crystal & case & theory & remark & result \\
\hline
a Ga vacancy near the interface of Al2O3 on Ga-terminated GaAs(001) & 3.2 Å into the GaAs from interface 1, the upper cation-terminated (001) face of GaAs against Al2O3, at a site bonded to 4 As, Fermi level at the VBM of GaAs, against α-Ga & DFT-HSE06 & one site in one model; not converged with the cell's size; a hybrid's energy for a metal is a doubtful reference; not checked against measurements & formation energy (charge -2) 4.59 eV; formation energy (charge -3) 5.32 eV \\
ZnO & Sn–Cu defect pair (Sn_Zn–Cu_Zn), charge +2, spin 1/2, about C1 symmetry, nucleus: Zn with 4 O at 1.93 to 2.06 Å, 3.32 Å from the atom with the most spin & PBEsol on HSE06 geometries & the isotropic part lacks core polarization & isotropic ⁶⁷Zn hyperfine coupling a -4.01 MHz; axial ⁶⁷Zn hyperfine coupling b (A∥ = a + 2b) 0.68 MHz \\